- Zr2S4Br3Cl in P1: vdW-DF-C09 ΔEf -1.58 eV atom⁻¹